DFT results

Task: estimate the DFT-r2SCAN result for a Zn atom (bonded to 4 O at 1.90 to 2.08 Å) in amorphous InGaZnO4 (cooled at 3 K/ps) (defect-free, quenched sample 4) (remark: such values missed their lab check; a learned potential made the glass).
Answer: ⁶⁷Zn quadrupole coupling constant (C_Q) 35.7 MHz and EFG asymmetry parameter η 0.12